DFT results

compound & space group & case & method & remark & surface formation energy [J m-2] \\
\hline
VCu$_3$O$_4$ (1 1 $\bar{1}$) surface & C2/c & - & r2SCAN meta-GGA & may be polar & 0.52 \\
Zn$_3$Co$_3$C (2 1 1) surface & Fd$\bar{3}$m & spin-unpolarized & DFT (PBEsol) & - & 1.45 \\
AlW$_4$ (2 3 1) surface & I4/m & - & r2SCAN meta-GGA & - & 3.25 \\
BeMn$_3$Nb$_2$ (20$\bar{2}$1) surface & P6$_3$/mmc & - & r2SCAN meta-GGA & - & 2.36 \\
MgB10H8 & C2/c & (10-1) surface & r2SCAN meta-GGA & - & 0.62 \\
InFe$_3$O$_6$ (1 0 $\bar{1}$) surface & Pc & - & r2SCAN meta-GGA & - & 1.29 \\
NiSr$_2$N$_2$ (1 1 0) surface & I4/mmm & - & r2SCAN+rVV10 & - & 0.78 \\
MoBaO$_3$ (10$\bar{1}$7) surface & R$\bar{3}$m & - & r2SCAN meta-GGA & - & 1.19 \\
SnZnCdSb$_2$Te (10$\bar{1}$0) surface & P3m1 & - & r2SCAN+rVV10 & - & 0.52 \\
AlCo$_3$Mn$_2$ (1 3 1) surface & Cmmm & - & r2SCAN meta-GGA & - & 2.20 \\
AuTh$_4$As$_3$ (0 0 1) surface & I4/mmm & - & r2SCAN+rVV10 & - & 1.10 \\
Cs3K7BaSb4 & R3m & (10-11) surface & r2SCAN meta-GGA & perhaps lowered by a distortion & 0.31 \\
Co$_2$YLuC$_2$ (1 0 2) surface & P$\bar{4}$m2 & - & r2SCAN meta-GGA & - & 2.00 \\
Mg4Si2O7(OH)2·H2O & Imm2 & (110) surface & r2SCAN+rVV10 & - & 0.81 \\
CsSb (1 0 1) surface & P2$_1$2$_1$2$_1$ & - & r2SCAN+rVV10 & - & 0.21 \\
K2SiC23N(PF6)F6 & P1 & (001) surface, another cut & r2SCAN+rVV10 & may be polar & 0.25 \\
Hg$_2$La (10$\bar{1}$0) surface & P6$_3$/mmc & - & r2SCAN meta-GGA & - & 0.79 \\
Ba2ZnSb2 & Ibam & (110) surface & r2SCAN meta-GGA & - & 0.45 \\
CdBr$_3$Cl$_2$ (0 1 0) surface & P$\bar{1}$ & - & r2SCAN+rVV10 & - & 0.19 \\
ScRbFr$_2$F$_6$ (1 0 0) surface & Fm$\bar{3}$m & - & r2SCAN meta-GGA & - & 0.33 \\
Th$_2$Cr$_2$LaN$_6$ (1 0 0) surface & I4/mmm & - & DFT (PBEsol) & - & 1.44 \\
CoCaN (1 0 1) surface & P4$_2$/mmc & - & DFT (PBEsol) & - & 1.43 \\
GaAg$_2$IO$_6$ (20$\bar{2}$5) surface & R$\bar{3}$ & - & r2SCAN+rVV10 & - & 1.01 \\
NiTcSi$_2$ (2 0 1) surface & P2$_1$ & spin-unpolarized & r2SCAN meta-GGA & - & 1.78 \\
Os$_2$Pb$_3$O$_8$ (0 1 0) surface & P2/m & - & r2SCAN meta-GGA & - & 0.29 \\
Ag$_2$Cs$_{12}$S$_5$ (1 0 7) surface & I4/mmm & - & r2SCAN meta-GGA & - & 0.15 \\
B35 FeGe (10$\bar{1}$0) surface & - & - & r2SCAN meta-GGA & - & 1.28 \\
β-TeO$_3$ (10$\bar{1}$0) surface & - & - & r2SCAN+rVV10 & - & 1.67 \\
AlNi$_9$Lu$_2$ (1 0 0) surface & Cmmm & - & r2SCAN meta-GGA & - & 2.14 \\
HgRb$_2$P (0001) surface & R$\bar{3}$m & - & r2SCAN meta-GGA & - & 0.19 \\
GaMgTlF$_6$ (2 1 1) surface & Imma & - & r2SCAN meta-GGA & - & 0.60 \\
Zn$_2$NiCo$_2$Y (0 1 0) surface & Cmmm & - & r2SCAN meta-GGA & - & 1.66 \\